Calculated properties

Formula	Space group	System	Theory	Remark	MFP below which phonons contribute 50% of the lattice thermal conductivity [nm]
ZnInGaO4	R3m	Zr on Ga's site, ordered model, charge +1, no free-carrier scattering, 1e20 defects/cm³, 300 K, relaxation-time approximation	r²SCAN + T-matrix and Boltzmann transport	this method missed its lab check on dopants that give free carriers; the defect's scattering is probably a little low; the real, disordered material conducts heat much less well	170